Simulation summary

When CaMnS$_4$Si (#82) is calculated with r²SCAN, the theoretical density is 2.74 g/cc and the cohesive energy of the solid is 4.43 eV atom⁻¹. When Na$_2$NiO$_4$Pb (#91) (temperature: 300) is calculated with Boltzmann equation in r²SCAN+U, the mean phonon Γ/ω (r2SCAN+U, 300 K) is 2.3 % and the κ$_C$/(κ$_P$ + κ$_C$) at room temperature (r2SCAN+U phonon BTE) is 7.92 %.